Simulation summary

With r²SCAN+SOC, we obtain for neutral antisite gold on the gallium sublattice in GaAuSc (P6̄m2) (36-atom supercell, elemental reference states) (remark: doubtful: it includes the strain energy of another functional's geometry) an E_form of 0.27 eV.

With MACE-MPA-0 (machine-learned potential), we obtain for molybdenum incorporated on the tantalum sublattice in gamma′-Co₃Ta (1 out of 8) a substitutional energy of 0.94 eV.

With rMS-RPBEl, we obtain for In substituting for Ti in AlB2-type TiB2 (P6/mmm) (1 in 8) a substitutional energy of 6.61 eV.

With BEEF-vdW, we obtain for a neutral Al vacancy in Au5Al (P-62m) (36-atom cell, Au-rich) (remark: doubtful: it includes the strain energy of another functional's geometry) an E_form of 0.48 eV.